DFT results

At the r²SCAN level, Ti₂RhIrSb₂ (Pm) shows an electron effective mass m_n* (density of states) of 1.5 mₑ, a N_c at 300 K of 4.7e+19 per cm³, a CB1–CB2 separation of 0.00 eV, a hole effective mass of 0.98 mₑ, a hole DOS mass m_dh of 3.1 mₑ and a N_V (300 K) of 1.4e+20 per cm³.